First-principles data

Task: estimate the ωB97M-V/C-PCM//B3LYP-D4 result for Si(OH)3(SiH2CH3) + HF → SiH3(CH3) + SiF(OH)3 (in water) (undissociated molecules at 1 mol/L in pure water, no explicit solvent) (remark: checked against only a few measurements).
Answer: Gibbs energy of reaction at 25 °C -169.3 kJ/mol

Q: What does PBE0-D3(BJ)/SMD//B3LYP-D4 give for SiH(NH2)2(SiH3) + H2O2 → SiH(NH2)2(OSiH3) + H2O (in water) (undissociated molecules at 1 mol/L in pure water, no explicit solvent) (remark: checked against only a few measurements)?
A: The Gibbs energy of reaction at 25 °C is -517.7 kJ/mol.

Task: estimate the ωB97M-V/C-PCM//B3LYP-D4 result for the aqueous reaction H2O2 + H8O6Si4 (SMILES O[Si]1(O)O[SiH2]O[SiH2]O[SiH2]O1) → Si(OH)2(OOH)(OSiH2OSiH2OSiH2OH) (undissociated molecules at 1 mol/L in pure water, no explicit solvent) (remark: checked against only a few measurements).
Answer: Gibbs energy of reaction at 25 °C 51.6 kJ/mol

Q: What does ωB97M-V/SMD//B3LYP-D4 give for the aqueous reaction HOCl + H16O2Si10 (SMILES O[Si]1(O)[SiH]2[SiH2][SiH]3[SiH2][SiH]([SiH2]2)[SiH2][SiH]1[SiH2]3) → HCl + H16O3Si10 (SMILES O[Si]1(O)O[SiH]2[SiH2][SiH]3[SiH2][SiH]([SiH2]2)[SiH2][SiH]1[SiH2]3) (undissociated molecules at 1 mol/L in pure water, no explicit solvent) (remark: checked against only a few measurements)?
A: The Gibbs energy of reaction at 25 °C is -430.3 kJ/mol and the electronic energy of reaction is -435.9 kJ/mol.

Q: What does PBE0-D3(BJ)/SMD//B3LYP-D4 give for SiF3(NHCH3) + HF → CH3(NH2) + SiF4 (in water) (undissociated molecules at 1 mol/L in pure water, no explicit solvent) (remark: checked against only a few measurements; the continuum hydrates HF too weakly)?
A: The Gibbs energy of reaction at 25 °C is -47.2 kJ/mol.

Task: estimate the r2SCAN-D4/SMD//B3LYP-D4 result for the reaction HCl + Sc(OH)2(OScCl2(H2O))(H2O) → ScCl3(H2O) + Sc(OH)3(H2O) in water (undissociated molecules at 1 mol/L in pure water, no explicit solvent) (remark: checked against only a few measurements).
Answer: Gibbs energy of reaction at 25 °C -4.5 kJ/mol

Task: estimate the ωB97M-V/C-PCM//B3LYP-D4 result for the aqueous reaction H2O2 + Sc(OH)2(NHScCl2(H2O))(H2O) → ScCl2(OOH)(H2O) + Sc(OH)2(NH2)(H2O) (undissociated molecules at 1 mol/L in pure water, no explicit solvent) (remark: checked against only a few measurements).
Answer: Gibbs energy of reaction at 25 °C -59.6 kJ/mol

Q: What does DLPNO-CCSD(T)/CBS//B3LYP-D4 plus ωB97M-V/SMD solvation give for H2O + SiH2(OH)2 → SiH(OH)3 + H2 (in water) (undissociated molecules at 1 mol/L in pure water, no explicit solvent) (remark: checked against only a few measurements)?
A: The Gibbs energy of reaction at 25 °C is -90.5 kJ/mol.